HISS gives N on O's site near the interface of amorphous HfO2 on amorphous InGa3Zn2O8 (5.5 Å into the amorphous HfO2 from interface 1, at a site bonded to 4 Hf) (remark: one site in one model; shallow levels aren't counted; includes a wider rearrangement of the stack; a more oxidized form may be more stable) a stable charge with the Fermi level at the VBM of amorphous InGa3Zn2O8 of 5 e and a stable charge with the Fermi level at the CBM of amorphous InGa3Zn2O8 of -1 e.